1. LiMnGeF7 (C2): r2SCAN+rVV10 magnetic moment 0.00 μB per atom
2. FeOsSi2 (P4/mmm): r2SCAN magnetic moment 0.00 μB per atom